Within GGA-PBEsol, the band of the O-H stretch of OH bonded to three Mg (4 modes per cell) at the reacting site before the step O-H* + SiMe3(NMe2) → O-SiMe3* + HNMe2 on hydroxylated MgO(111), with 13.1 bridging OH per nm² (0.9 nm² cell) (remark: not checked against measurements) is found to have an IR intensity per cell with the field normal to the surface of 9.1 km/mol.

Ni_6 on clean Ti-terminated TiN(111) (lowest form found, unreacted with the surface) was studied in RPBE (remark: the same calculation in r2SCAN+rVV10 missed its lab check; the slab's magnetism may be an artefact), where its ΔE per atom relative to bulk metal equals -0.29 eV, its mean adsorption energy per atom relative to free atoms (positive = exothermic) equals 4.42 eV, its dissociation energy into adsorbed 4-atom and 2-atom clusters equals 0.80 eV and its dissociation energy into adsorbed 3-atom and 3-atom clusters equals 0.65 eV.

An O atom (bonded to 2 In, 1 Ga and 1 Zn; 3.29 Å from the defect) at interstitial H (charge -1; as H on metal; nearest metals In at 1.8 Å, In at 1.9 Å, Ga at 3.1 Å, Ga at 3.2 Å and Zn at 3.4 Å) in amorphous InGaZnO4 was studied in HSE06 on r2SCAN geometries (remark: such values missed their lab check; a learned potential made the glass; usually not the lowest form at this charge; includes a lasting rearrangement of the glass), where its ¹⁷O quadrupole coupling constant (C_Q) equals 2.09 MHz.

Within RPBE on rescaled rev-vdW-DF2 geometries, F-doped ferromagnetic Co(0001) (one Co site substituted, 4.0 Å below the surface) (remark: the same calculation in rev-vdW-DF2 missed its lab check on pure metals) is found to have a substitutional defect formation energy E_f (F source: gaseous HF − ½ H₂, Co sink: ferromagnetic solid Co) of 3.42 eV.

Within B2GP-PLYP-D3(BJ)//ωB97X-D3(BJ), the gas-phase dissociative electron attachment e⁻ + CuCp(NH3) → CuCp⁻ + NH3 (remark: not checked against measurements; a structure keeps a stray imaginary mode) is found to have a 0 K thermochemical threshold energy of 0.72 eV.

interstitial O at the (211) twin boundary in θ-CuAl2 (one solute atom per 0.74 nm²) was studied in GGA-PBEsol (remark: not checked against measurements), where its change in Griffith work of interfacial separation per solute atom (Rice-Wang, negative if embrittling), solute at the energetically preferred site on either fracture surface equals -0.24 eV.

Within PBEsol + Landauer transport, N at the (11-23)[1-100] symmetric tilt grain boundary in hcp Ru (interstitial, 1.21 solute atoms per nm²) (remark: the same calculation in r2SCAN missed its lab check on pure metals' clean boundaries; may not be converged) is found to have a ΔγGB (specific resistance change from the clean GB) of -0.045 fΩ m², a RA product of 0.603 fΩ m², a mean probability of electron backscattering at the interface of 51.1 % and an area-normalised Landauer conductance, G/A of 0.8468 ×10¹⁵ S/m².

The reaction 1/2 F2(g) → F(surface) on F-covered AlN(10-10) at a coverage of 19.4 F atoms/nm², starting from the clean surface (0.93 nm² cell) was studied in r2SCAN+rVV10 (remark: not checked against measurements; a rebuilt layer, which a real surface needn't reach), where its mean energy change of the reaction on going from zero to this coverage equals -3.94 eV and its mean ΔE_rxn from 13.0 nm⁻² up to this coverage equals -3.66 eV.

Within r²SCAN, an In atom (bonded to 5 O; 3.90 Å from the defect) at interstitial H (charge -1; as H on metal; nearest metals Zn at 1.7 Å, In at 2.0 Å, Zn at 2.7 Å, In at 2.8 Å and In at 3.2 Å) in amorphous In-Zn oxide (In:Zn = 2:1) (remark: such values missed their lab check, which had only other elements; a learned potential made the glass; usually not the lowest form at this charge) is found to have an indium-115 quadrupolar coupling C_Q of -202 MHz and an EFG tensor asymmetry of 0.47.

Within HSE, the adsorbed H atom on suspended monolayer GeSe with the puckered, black-phosphorus-like structure (remark: not checked against measurements) is found to have an E_form (neutral, from H₂ gas) of 1.09 eV.

Within r2SCAN+rVV10, the etch step (*Ge)2(*GeH)SiF + HF(g) + H2O(g) → (*Ge)2SiF2 + *GeH2 + H2O(g) (HF breaking the Si-Ge dimer bond, with H2O as the proton's relay; Ge in place of three of the site's Si neighbours) on (2×1)-reconstructed Si(100) carrying one H on every dimer atom (1.18 nm² cell) is found to have a zero-point correction to the co-adsorption energy of both molecules before reaction of 0.17 eV and a zero-point correction to ΔEr, non-interacting reactants to non-interacting products of 0.03 eV.

The O-Al pair (Oᵢ–Al_Si) in 4H-SiC (4H polytype, charge 0, spin 1/2, on the quasi-cubic site of Si, about Cs symmetry, nucleus: Si with 1 O at 1.67 Å and 3 C at 1.83 to 1.85 Å, 2.63 Å from the atom with the most spin) was studied in r2SCAN on HSE06 geometries, where its Voronoi spin population of the atom equals 0.014 electrons.

Within PBE0-D3(BJ), gaseous AgCp is found to have a shortest Ag-C bond in the coordination sphere of the central atom of 2.159 Å, a maximum Ag-C distance between the central atom and its ligands of 3.427 Å, an IAO atomic charge at the Ag centre of 0.52 e and a Bader charge of the central Ag atom of 0.37 e.

Within HSE, an N vacancy near the pseudomorphic Al₀.₂₅Ga₀.₇₅N/GaN(0001) interface (1.0 Å into the Al0.25Ga0.75N from interface 1, the Ga face, (0001), of GaN against Al0.25Ga0.75N, at a site bonded to 4 Ga) (remark: one site in one model; a metastable level; this method missed its lab check) is found to have an energy of the +3/+2 transition level relative to the valence-band edge of GaN of 0.52 eV, a depth of the (+3/+2) level below the GaN conduction band minimum of 2.70 eV, an energy of the +3/+2 transition level relative to the valence-band edge of Al₀.₂₅Ga₀.₇₅N of 0.72 eV, a depth of the (+3/+2) level below the Al₀.₂₅Ga₀.₇₅N conduction band minimum of 2.99 eV, an energy of the +2/+1 transition level relative to the valence-band edge of GaN of 0.42 eV and a depth of the (+2/+1) level below the GaN conduction band minimum of 2.79 eV.

hydrogen interstitial (H_i) in a-In-Ga-Zn-O with In:Ga:Zn = 3:1:1 (mean over samples) was studied in HISS (remark: a learned potential made the glass; not checked against measurements; some of its traps are shallow in r2SCAN, and may ionise in a larger cell), where its +1/-1 transition level depth below the conduction band edge, from the global-minimum site of each charge state equals -0.47 eV.

WF₆ adsorbed on silanol-terminated α-quartz SiO₂(0001), 9.7 geminal Si–OH nm⁻² (coverage 0.70 per nm², intact) was studied in r2SCAN+rVV10, where its distortion energy of the surface on adsorption equals 0.00 eV, its adsorbate distortion energy equals 0.00 eV, its interaction term of the adsorption energy, with adsorbate and surface in their deformed geometries equals -0.34 eV and its non-local van der Waals contribution to the adsorption energy equals -0.21 eV.

Within transition-state theory on ωB97M-V//PBE0-D3(BJ), the gas-phase reaction SiH3Me → SiHMe + H2 (remark: not checked against measurements) is found to have a log10(k∞/s⁻¹) at 200 °C of -14.1, a log10(k∞/s⁻¹) at 300 °C of -9.2 and a log10(k∞/s⁻¹) at 400 °C of -5.7.

Within B2GP-PLYP-D3(BJ)//ωB97X-D3(BJ), the gas-phase ion-pair formation e⁻ + V(OiPr)2 → V(OiPr)⁺ + OiPr⁻ + e⁻ (remark: not checked against measurements) is found to have a 0 K thermochemical threshold energy of 9.46 eV.

Within r²SCAN, Pca2_1 Hf₀.₅Zr₀.₅O₂:(Gd,Ga) with 3.12% Gd and 3.12% Ga on the cation sublattice and 1.56% charge-compensating V_O on the O sublattice (stress-free, one quasi-random Hf15Zr15GdGaO63 cell) is found to have a mean static relative permittivity at constant strain of 24.6, a static relative permittivity εr along the long axis a at constant strain of 20.8, a strain-clamped static dielectric constant εbb of 25.8 and a static dielectric constant along the polar c axis at fixed strain of 27.2.

As at an interstitial site in α-quartz GeO₂ (with the pure elements as reservoirs) was studied in HSE (remark: a lower state may be missing; not checked against measurements), where its ΔHf (EF = E_VBM + Eg/2) equals 2.45 eV, its stable charge state q at midgap EF equals 1 e, its ΔEf(q = +3) with the Fermi energy at the VBM equals -5.99 eV, its ΔEf(q = +1) with the Fermi energy at the VBM equals -0.47 eV and its ΔEf(q = -1) with the Fermi energy at the VBM equals 8.17 eV.

a w-AlN(0001) capacitor with SrO-terminated SrVO₃(001) electrodes under short-circuit boundary conditions (8 cation planes thick, cubic perovskite SrVO3 strained to fit the film, single domain, planes counted from the interface that the polarization points away from) was studied in r2SCAN+rVV10 (remark: not checked against measurements; an electrode reconstructed; an interface reacted), where its average cation charge from Bader analysis in cation layer 7 equals 2.40 e and its average cation charge from Bader analysis in cation layer 8 equals 2.31 e.

The reaction O-[C3H7Cl2Si]* + HfCp(NMe2)3 → O-Hf(C5H5)(NMe2)2* + [C3H7Cl2Si]NMe2* (HfCp(NMe2)3 = (cyclopentadienyl)tris(dimethylamido)hafnium) at a full inhibitor layer of trichloro(propyl)silane (bound by Si(nPr)Cl3 + H* → SiC3H7Cl2* + HCl; 2.5 per nm²), less one molecule per cell, on a-HfO₂ (6.7 OH/nm²) (1.19 nm² cell) was studied in ωB97M-V//r2SCAN+rVV10 (remark: not checked against measurements; one patch of a glass that a learned potential made; other bonds change too), where its ΔE, separated reactants → adsorbed products equals -1.15 eV.

2H-MoSe2 (P63/mmc) with As on 6.25% of the Se sites (2.0×10²¹ cm⁻³) (bulk layered crystal, periodic array of neutral dopants, at the undoped r2SCAN+rVV10 lattice, no spin-orbit coupling) was studied in r2SCAN on r2SCAN+rVV10 geometries (remark: not checked against measurements), where its ΔEV on doping (host-core aligned) equals 0.270 eV, its fraction of spectral weight preserved at the valence band edge equals 80 %, its VBM weight on As equals 10 %, its conduction-band shift ΔEc relative to the undoped crystal, aligned at the host cores equals 0.061 eV, its unfolded weight at the conduction band edge Ec equals 95 % and its As contribution to the conduction band minimum equals 0.6 %.

Within DD-PBE0, N_O in amorphous In-Ga-Zn-O (In:Ga:Zn = 2:1:3) (at an O site originally bonded to In at 2.19 Å, In at 2.22 Å, In at 2.23 Å, In at 2.25 Å, Fermi level at the conduction band minimum, against ½N2 and ½O2) (remark: a learned potential made the glass; not checked against measurements, and a related check on crystals missed; a single hole may be bound too weakly; one site in one model; includes a lasting rearrangement of the glass) is found to have an E^f (q = 0) of 4.80 eV.

Within PBEsol on r2SCAN+rVV10 geometries, La-substituted rutile TiO₂ (8-f.u. supercell, 2 La_Ti, 1 oxygen vacancy) (lowest arrangement found, (101) film clamped to the lattice of MoO2, space group P1, the ideal rutile cell's axes) (remark: not checked against measurements; the rutile cell is probably only metastable; the rutile cell is partly reconstructed; for one orientation of the dopants) is found to have an average oxygen Born charge along a of -2.47 e, a mean Born effective charge Z*bb of O of -2.48 e and a ⟨Z*cc⟩ of O of -2.78 e.

inward diffusion of H at the Cu(100) surface (1.7 H atoms/nm², from its most stable site up to 2.15 Å deep to that 2.15 to 4.3 Å deep) was studied in RPBE on rescaled rev-vdW-DF2 geometries, where its overall activation barrier Ea (not ZPE-corrected) equals 0.22 eV.

Cu adatom on free-standing monolayer 2H-WS₂ was studied in dielectric-dependent range-separated hybrid r2SCAN (remark: a charge is only barely stable; such values missed their lab check), where its ε(−1/0) − Ev equals 2.92 eV, its Ec − ε(−1/0) equals 0.01 eV and its vacuum-referenced (0/-1) charge transition level equals -3.51 eV.

The reaction [C2H5O]* + Hf(NMe2)4 → NMe2* + [C2H5O]Hf(NMe2)3 (Hf(NMe2)4 = tetrakis(dimethylamido)hafnium) at a full inhibitor layer of ethanol (bound by EtOH + OH* → C2H5O* + H2O; 4.5 per nm²) on hydroxylated (-111) surface of monoclinic ZrO₂, with 4.5 bridging OH groups per nm² (1.33 nm² cell, gas at 10 Pa) was studied in transition-state theory on optB88-vdW//r2SCAN+rVV10 (remark: not checked against measurements; from a constrained structure, not a true saddle; with estimated vibrations), where its Arrhenius activation energy of the reaction from the adsorbed state at 250 °C equals 1.56 eV, its base-10 logarithm of the unimolecular rate constant from the adsorbed state in s⁻¹ at 250 °C equals -8.0 and its log10 of the reaction probability per surface collision at 250 °C equals -20.0.

Within rev-vdW-DF2, IrF₃ on Al/Ir-terminated IrAl(110) is found to have a minimum Ir-Ir bond length between adsorbate and surface of 2.56 Å, a shortest Ir-Al distance (adsorbate Ir, surface Al) of 2.84 Å, a shortest F-Al distance (adsorbate F, surface Al) of 1.82 Å and a longest Ir-F bond length in the adsorbate of 2.03 Å.

PH₃ on the bare GaN(10-10) surface (coverage 1.01 per nm², intact) was studied in r2SCAN+rVV10 (remark: not checked against measurements), where its adsorption energy E_ads (negative = exothermic) equals -1.05 eV.

Within LC-ωPBE-D3(BJ)/SMD//B3LYP-D4, aqueous Si-Br bond hydrolysis in the halogen-etched Si model cluster SiH₂(SiH₃)-Br (3 further explicit waters, in pure water, associative path) (remark: this method missed its lab check; no saddle was found, so a constrained structure stands in for it) is found to have a relative Gibbs energy of TS1 (Si-O formation, 25 °C, separated reactants taken as zero) of 24.5 kJ mol⁻¹.

the gas-phase dissociative electron attachment e⁻ + Si(iBu)F3 → Si(iBu)F2⁻ + F was studied in B2GP-PLYP-D3(BJ)//ωB97X-D3(BJ) (remark: not checked against measurements), where its 0 K thermochemical threshold energy equals 5.40 eV.